compound	space group	case	functional	remark	result
HfO2/GaN(0001)	-	O atom (bonded to 3 Hf at 2.05 to 2.14 Å; 3.0 Å from the defect's centre; 1.5 Å into the amorphous HfO2 from the interface at the N face (000-1) of GaN) at an N dangling bond (backed by three Ga) (charge -1; 1.1 Å into the GaN from the interface at the N face (000-1) of GaN) in a stack	r²SCAN ΔSCF on HSE06 geometries	atoms' shifts narrowly missed their lab check; one small model of the interface	O 1s binding energy shift relative to the average inside the defect-free amorphous HfO2 -0.46 eV
amorphous In-Ga-Zn-O (In:Ga:Zn = 5:1:6)	-	O atom (of those within 4 Å) whose 1s level changes most at an O vacancy holding one H (charge +1)	r²SCAN ΔSCF	not checked against measurements; a learned potential made the glass; without the cell's charged background, about 0.2 eV higher per unit of positive charge; some sites include a lasting rearrangement of the glass	average O 1s chemical shift from the mean oxygen binding energy in the defect-free film (21 sites) 0.15 eV; O 1s core-level binding energy shift relative to the O average in the defect-free film (minimum over 21 sites) -0.67 eV; ΔBE(O 1s) relative to the O mean in the defect-free film (max of 21 sites) 0.78 eV; mean O 1s binding-energy shift of the 3 sites coordinated by 2 In and 1 Ga, referenced to the mean for O in the defect-free film 0.26 eV; mean O 1s binding-energy shift of the 3 sites coordinated by 2 In and 1 Zn, referenced to the mean for O in the defect-free film 0.07 eV; mean O 1s binding-energy shift of the 7 sites coordinated by 1 In and 3 Zn, referenced to the mean for O in the defect-free film 0.12 eV
orthorhombic Hf0.5Zr0.5O2(100) slab supported on non-crystalline SiO2	-	O atom (bonded to 1 Si at 1.58 Å and 1 Hf at 2.06 Å with an angle of 98°; 5.4 Å from the defect's centre; 0.6 Å into the amorphous SiO2 from the interface) at an O vacancy with added H (charge -1; 0.3 Å into the amorphous SiO2 from the interface) in a stack	PBEsol ΔSCF on HSE06 geometries	atoms' shifts narrowly missed their lab check; one small model of the interface; the alloy is an ordered stand-in; atoms move off their sites; includes this model's interface dipole	ΔBE O 1s vs. the mean reference line in pristine orthorhombic Hf0.5Zr0.5O2 -0.32 eV; initial-state part of the O 1s shift relative to the mean line inside the orthorhombic Hf0.5Zr0.5O2 without the defect -1.11 eV; O 1s ΔBE, final-state part (ref. mean line inside defect-free o-Hf0.5Zr0.5O2) 0.79 eV
amorphous In-Ga-Zn-O (In:Ga:Zn = 3:2:1)	-	O atom (neighbours Ga at 1.89 Å (which has 4 O), Ga at 1.93 Å (3 O), Zn at 2.02 Å (5 O), In at 2.35 Å (5 O); 2.51 Å from the defect) at an O vacancy holding one H (charge +1; as H on metal; the missing O was bonded to 2 In, 1 Ga and 1 Zn; nearest metals Ga at 1.9 Å, Zn at 2.1 Å, In at 2.3 Å, In at 2.7 Å and In at 3.2 Å)	HSE06 ΔSCF on r²SCAN geometries	not checked against measurements; a learned potential made the glass; without the cell's charged background, about 0.2 eV higher per unit of positive charge	ΔBE(O 1s) relative to the O mean in the defect-free film 0.45 eV
amorphous In-Ga-Zn-O (In:Ga:Zn = 1:3:6)	-	O atom (neighbours Ga at 1.80 Å (which has 4 O), Zn at 1.89 Å (4 O), Zn at 1.95 Å (4 O)), defect-free, quenched sample 8	HSE06 ΔSCF on r²SCAN geometries	not checked against measurements; a learned potential made the glass	ΔBE(O 1s) relative to the O mean in the defect-free film -0.35 eV
(010)-oriented monoclinic ZrO2 between two (001)-oriented TiN electrodes with O added at an areal density of 5.5 nm⁻²	-	added O atom (bonded to 5 Ti at 2.07 to 2.31 Å; in the electrode's outer plane) at O on N's site (in the electrode's outer plane) in a stack	r²SCAN ΔSCF	atoms' shifts narrowly missed their lab check; one small model of the interface; the shift's zero is unsure by a few tenths of an eV	O 1s XPS chemical shift relative to the average binding energy 3–5.5 Å from the metal electrode in defect-free monoclinic ZrO2(010) 0.01 eV
As-terminated In0.5Ga0.5As(001)/Al2O3 heterostructure	-	O atom (bonded to 3 Al at 1.80 to 1.84 Å; 3.0 Å from the defect's centre; 1.8 Å into the amorphous Al2O3 from the interface) at an As dangling bond (backed by one Al, one Ga and one In) with O in place of the As (charge 0; 0.7 Å into the In0.5Ga0.5As from the interface) in a stack	r²SCAN ΔSCF on HSE06 geometries	atoms' shifts narrowly missed their lab check; one small model of the interface; the alloy is an ordered stand-in	O 1s binding energy shift relative to the average inside the defect-free amorphous Al2O3 -0.40 eV
hafnon (HfSiO4)	-	V_O–V_O, charge -2, atom: O with 1 Si at 1.58 Å and 1 Hf at 2.01 Å, 4.2 Å from the defect	HSE06 ΔSCF on r²SCAN geometries	such values missed their lab check	O 1s core-level shift relative to the perfect crystal -1.39 eV
SiO2 on (001)-oriented Si0.75Ge0.25 strained to match the silicon lattice	-	O atom (bonded to 2 Si at 1.63 to 1.66 Å with an angle of 130°; 3.4 Å from the defect's centre; 0.8 Å into the amorphous SiO2 from the interface) at a Si dangling bond (backed by three Si) (charge 0; spin moment 1 μB; 0.8 Å into the Si0.75Ge0.25 from the interface) in a stack	r²SCAN ΔSCF on HSE06 geometries	atoms' shifts narrowly missed their lab check; one small model of the interface; the alloy is an ordered stand-in; the mean of any spin-split line	O 1s binding energy shift with respect to the same atom without the defect -0.01 eV
NH/TiN(111) (1 ML, bulk-continuation N sites)	-	O atom (in CH3O3S, which has no bond to the surface; bonded to S; accepting an H bond from N; one of 3 alike) of reacted MeSO3H (split into CH3O3S (with no bond to the surface) and H (on N)), coverage 1.08 per nm²	PBEsol ΔSCF on r²SCAN+rVV10 geometries	not checked against measurements; an idealized termination; other products may be lower; the hole is probably overscreened in this small cell	core-level O 1s binding-energy shift (relative to O bonded to S in gaseous MeSO3H, after adding the adsorbate-free surface's work function) -4.48 eV
amorphous In-Ga-Zn-O (In:Ga:Zn = 1:2:1)	-	O atom (of those within 4 Å) whose 1s level changes most at interstitial H (charge -1)	LAK ΔSCF on r²SCAN geometries	not checked against measurements; a learned potential made the glass; without the cell's charged background, about 0.2 eV higher per unit of positive charge; most sites include a lasting rearrangement of the glass; most sites probably have a lower form	average O 1s chemical shift from the mean oxygen binding energy in the defect-free film (31 sites) -0.24 eV; O 1s core-level binding energy shift relative to the O average in the defect-free film (minimum over 31 sites) -0.88 eV; ΔBE(O 1s) relative to the O mean in the defect-free film (max of 31 sites) 0.76 eV; mean O 1s binding-energy shift of the 6 sites coordinated by 2 Ga and 1 Zn, referenced to the mean for O in the defect-free film -0.40 eV; mean O 1s binding-energy shift of the 4 sites coordinated by 1 In and 2 Ga, referenced to the mean for O in the defect-free film -0.50 eV; mean O 1s core-level binding-energy shift over the 4 sites bonded to 1 In, 2 Ga and 1 Zn (relative to the O mean in the defect-free film) -0.01 eV
trimethylsilylated α-cristobalite SiO2(101) (2.4 OSiMe3/nm², 2.4 OH/nm²)	-	O atom (in a molecule with no bond to the surface; bonded to H and P; donating an H bond to O; one of 2 alike) of intact adsorbed BuPO3H2, coverage 0.61 per nm²	PBEsol ΔSCF on r²SCAN+rVV10 geometries	not checked against measurements; one of several forms of this termination	core-level O 1s binding-energy shift (relative to O bonded to H and P in gaseous BuPO3H2) -1.73 eV
amorphous In-Zn oxide (In:Zn = 2:1)	-	O atom (neighbours In at 2.06 Å (which has 5 O), In at 2.08 Å (5 O), In at 2.09 Å (4 O); 2.54 Å from the defect) at an O vacancy with one H 3.3 Å away (charge -1; as H on metal; the missing O was bonded to 3 In and 1 Zn; the metals nearest to the vacant site are In at 1.8 Å, In at 1.9 Å, In at 2.0 Å, In at 3.4 Å and In at 3.5 Å)	HSE06 ΔSCF on r²SCAN geometries	not checked against measurements; a learned potential made the glass; metals trap two of the electrons, and in HSE06 such forms are almost never as stable as charge +1; without the cell's charged background, about 0.2 eV higher per unit of positive charge	ΔBE(O 1s) relative to the O mean in the defect-free film -0.85 eV
amorphous InGaZnO4 of low density (5.24 g/cm³)	-	O atom (of a hydroxyl; neighbours Zn at 1.90 Å (which has 4 O), In at 2.14 Å (5 O); H at 0.972 Å; 0.97 Å from the defect) at interstitial H (charge +1; as a hydroxyl; nearest metals Zn at 2.5 Å, In at 2.7 Å, Zn at 3.0 Å, Zn at 3.1 Å and Ga at 3.4 Å)	HSE06 ΔSCF on r²SCAN geometries	a learned potential made the glass; includes a lasting rearrangement of the glass; without the cell's charged background, about 0.2 eV higher per unit of positive charge	ΔBE(O 1s) relative to the O mean in the defect-free film 0.95 eV
a-SiO2/β-Ga2O3(001)	-	O atom (bonded to 3 Ga at 1.84 to 1.96 Å; 5.1 Å into the β-Ga2O3 from the interface) in a stack	PBEsol ΔSCF on HSE06 geometries	atoms' shifts narrowly missed their lab check; one small model of the interface	EB(O 1s) − mean EB(O 1s, β-Ga2O3 interior) -0.01 eV; initial-state part of the O 1s shift (relative to the mean line inside the β-Ga2O3) 0.03 eV; final-state (screening) part of the O 1s shift (relative to the mean line inside the β-Ga2O3) -0.04 eV
amorphous Ga-Zn oxide (Ga:Zn = 1:5)	-	O atom (neighbours Zn at 1.96 Å (which has 4 O), Zn at 1.97 Å (4 O), Zn at 2.02 Å (4 O), Zn at 2.07 Å (4 O)), defect-free, quenched sample 4	LAK ΔSCF on r²SCAN geometries	not checked against measurements; a learned potential made the glass	ΔBE(O 1s) relative to the O mean in the defect-free film -0.05 eV
non-crystalline In-Ga oxide of metal composition In:Ga = 3:1	-	O atom (neighbours In at 2.12 Å (which has 5 O), In at 2.22 Å (6 O), In at 2.26 Å (6 O), In at 2.26 Å (6 O); 2.33 Å from the defect) at an O vacancy (charge +2; the missing O was bonded to 2 In and 1 Ga; nearest metals Ga at 2.3 Å, In at 2.5 Å, In at 2.5 Å, Ga at 2.6 Å and In at 2.9 Å)	r²SCAN ΔSCF	not checked against measurements; a learned potential made the glass; without the cell's charged background, about 0.2 eV higher per unit of positive charge	ΔBE(O 1s) relative to the O mean in the defect-free film 0.58 eV
amorphous Ga-Zn oxide (Ga:Zn = 1:2)	-	O atom (neighbours Ga at 1.94 Å (which has 4 O), Zn at 1.99 Å (4 O), Zn at 2.04 Å (3 O), Ga at 2.10 Å (5 O); 2.61 Å from the defect) at interstitial H (charge -1; as H on metal; nearest metals Zn at 1.6 Å, Zn at 1.7 Å, Ga at 2.5 Å, Zn at 2.9 Å and Zn at 2.9 Å)	HSE06 ΔSCF on r²SCAN geometries	not checked against measurements; a learned potential made the glass; usually not the lowest form at this charge; includes a lasting rearrangement of the glass; without the cell's charged background, about 0.2 eV higher per unit of positive charge	ΔBE(O 1s) relative to the O mean in the defect-free film 0.30 eV
amorphous In-Ga-Zn-O (In:Ga:Zn = 1:4:1)	-	O atom (neighbours Ga at 1.79 Å (which has 4 O), Ga at 1.95 Å (5 O), Zn at 1.97 Å (4 O)), defect-free, quenched sample 6	r²SCAN ΔSCF	not checked against measurements; a learned potential made the glass	ΔBE(O 1s) relative to the O mean in the defect-free film -0.30 eV
amorphous In-Ga-Zn-O (In:Ga:Zn = 5:1:3)	-	O atom (neighbours Zn at 1.92 Å (which has 4 O), Zn at 1.97 Å (4 O), Zn at 2.00 Å (4 O), In at 2.32 Å (6 O)), defect-free, quenched sample 5	HSE06 ΔSCF on r²SCAN geometries	not checked against measurements; a learned potential made the glass	ΔBE(O 1s) relative to the O mean in the defect-free film -0.08 eV
amorphous HfO2 on monolayer WSe2	-	O atom (bonded to 3 Hf at 1.98 to 2.15 Å; 5.1 Å from the defect's centre; 3.3 Å into the amorphous HfO2 from the interface) at a Se vacancy with added 2 F (charge 0; 1.3 Å into the monolayer WSe2 from the interface) in a stack	PBEsol ΔSCF on HSE06+D3(BJ) geometries	atoms' shifts narrowly missed their lab check; one small model of the interface	O 1s binding energy shift with respect to the same atom without the defect -0.55 eV; initial-state contribution to the O 1s core-level shift relative to the same atom without the defect -0.60 eV; final-state relaxation contribution to the O 1s BE shift vs. the same atom with no defect 0.05 eV
hydroxylated (0001) surface of hexagonal La2O3 with 10.0 OH groups per nm²	-	surface O atom (bonded to H and 2 La; accepting an H bond from O; level with the adsorbate-free surface's top heavy atom) beside the adsorbed product of the step O-H* + O-AlEt2* → (O)2AlEt* + C2H6 (earlier: AlEt3 monomer binds at O-H and loses Et as C2H6), coverage 0.83 per nm²	HSE06 ΔSCF on r²SCAN+rVV10 geometries	its lab check passed, but had no case like this; one of several forms of this termination; the surface is metastable, as it has a lower form; the substrate's O line converged slowly; the product may have lower forms; a little less sure, as it converged slowly	binding energy offset of the oxygen 1s photoemission peak from the substrate's own peak 2.20 eV
amorphous HfO2 on monolayer MoS2	-	O atom (bonded to 3 Hf at 2.01 to 2.15 Å; 2.4 Å from the defect's centre; 6.5 Å into the amorphous HfO2 from the other interface) at an O vacancy (charge +2; 5.1 Å into the amorphous HfO2 from the interface) in a stack	r²SCAN ΔSCF on HSE06+D3(BJ) geometries	atoms' shifts narrowly missed their lab check; one small model of the interface; includes a wider rearrangement of the stack	O 1s binding energy shift with respect to the same atom without the defect 0.81 eV
amorphous In-Ga-Zn-O (In:Ga:Zn = 2:1:3)	-	O atom (neighbours Ga at 1.84 Å (which has 4 O), In at 2.13 Å (5 O), In at 2.15 Å (5 O); 2.36 Å from the defect) at an O vacancy (charge 0; the missing O was bonded to 1 In, 1 Ga and 2 Zn; nearest metals Zn at 1.6 Å, Zn at 1.6 Å, In at 2.0 Å, Ga at 2.3 Å and Zn at 3.3 Å)	LAK ΔSCF on r²SCAN geometries	not checked against measurements; a learned potential made the glass	ΔBE(O 1s) relative to the O mean in the defect-free film 0.17 eV
HfO2/SiO2 on strained Si0.75Ge0.25(001) with the in-plane lattice constant of Si	-	O atom (bonded to 2 Si at 1.61 to 1.63 Å with an angle of 147°; 2.5 Å from the defect's centre; 1.0 Å into the amorphous SiO2 from the Si0.75Ge0.25/SiO2 interface at the channel's upper face) at an O vacancy with added F (charge +1; at the Si0.75Ge0.25/SiO2 interface at the channel's upper face) in a stack	HSE06 ΔSCF	atoms' shifts narrowly missed their lab check; one small model of the interface; the alloy is an ordered stand-in	O 1s binding energy shift with respect to the same atom without the defect 0.73 eV
surface-fluorinated bixbyite Y2O3(111) (3.1 F_br/nm²)	-	O atom (in C5HF6O2; bonded to C, and to Y of the surface; one of 2 alike) of reacted hexafluoroacetylacetone (enol) (split into C5HF6O2 (on Y) and H (on O)), coverage 0.52 per nm²	HSE06 ΔSCF on r²SCAN+rVV10 geometries	not checked against measurements; other products may be lower; less sure, as electrons probably drifted into a level that the hole pulls down	ΔEB(O 1s) vs. O bonded to C in gas-phase Hhfac -1.89 eV
amorphous In-Ga-Zn oxide (In:Ga:Zn = 1:1:2)	-	O atom (neighbours Ga at 1.91 Å (which has 4 O), Ga at 1.98 Å (4 O), In at 2.19 Å (5 O), In at 2.26 Å (6 O); 2.0 Å from the defect) at an O vacancy (charge +2; the missing O was bonded to 1 In and 2 Ga; nearest metals Ga at 1.8 Å, In at 2.4 Å, Ga at 2.7 Å, Ga at 3.2 Å and In at 3.6 Å)	LAK ΔSCF on r²SCAN geometries	not checked against measurements; a learned potential made the glass; without the cell's charged background, about 0.2 eV higher per unit of positive charge	ΔBE(O 1s) relative to the O mean in the defect-free film 1.02 eV
HfO2 on (001) silicon	-	O atom (bonded to 1 Si at 1.64 Å and 2 Hf at 2.26 to 2.39 Å; 3.0 Å from the defect's centre; 1.4 Å into the amorphous HfO2 from the interface) at an O vacancy with added F (charge +1; 0.5 Å into the amorphous HfO2 from the interface) in a stack	r²SCAN ΔSCF on HSE06 geometries	atoms' shifts narrowly missed their lab check; one small model of the interface	O 1s binding energy shift with respect to the same atom without the defect 0.33 eV
non-crystalline Ga-Zn oxide of metal composition Ga:Zn = 1:1	-	O atom (neighbours Ga at 1.83 Å (which has 4 O), Ga at 1.85 Å (4 O), Zn at 2.01 Å (3 O); 3.2 Å from the defect) at an O vacancy holding one H (charge +1; as H on metal; the missing O was bonded to 2 Ga and 1 Zn; nearest metals Ga at 1.6 Å, Ga at 2.0 Å, Zn at 2.5 Å, Zn at 3.1 Å and Zn at 3.3 Å)	r²SCAN ΔSCF	not checked against measurements; a learned potential made the glass; without the cell's charged background, about 0.2 eV higher per unit of positive charge	ΔBE(O 1s) relative to the O mean in the defect-free film 0.62 eV
m-ZrO2	-	Ga_Zr–Ta_Zr, charge 0, atom: O with 1 Ga at 2.02 Å, 1 Ta at 2.05 Å and 1 Zr at 2.13 Å, 2.0 Å from the defect	r²SCAN ΔSCF	such values missed their lab check	O 1s XPS chemical shift vs. the equivalent site in the defect-free crystal 0.12 eV; O 1s core-level shift with respect to the site-averaged pristine bulk value -0.10 eV; initial-state contribution to the O 1s core-level shift relative to the same site in the perfect crystal 0.22 eV; final-state term of the O 1s CLS (referenced to the equivalent site in the defect-free bulk) -0.10 eV
anatase TiO2	I41/amd	Ni on Ti's site, charge 0, atom: O with 1 Ni at 1.87 Å and 2 Ti at 1.94 Å, 1.9 Å from the defect	PBEsol ΔSCF on r²SCAN geometries	such values missed their lab check; metastable, as the same atoms form a lower defect	O 1s core-level shift relative to the perfect crystal 0.12 eV
C-type Sc2O3	-	N_O–Zr_Sc, charge 0, on the Sc site with 6 O at 2.08 to 2.16 Å, atom: O with 1 Zr at 2.09 Å and 3 Sc at 2.13 to 2.20 Å, 2.1 Å from the defect	HSE06 ΔSCF on r²SCAN geometries	such values missed their lab check	O 1s core-level shift relative to the perfect crystal 0.28 eV